Cu4 S4 Zr1 (No. 121), +1.6% biaxial strain in the (110) plane by GGA-PBEsol => lowest optical phonon at the zone centre (negative if imaginary) 61.21 cm⁻¹, mean electronic relative permittivity 9.108, long-wavelength refractive index (mean over directions) 3.018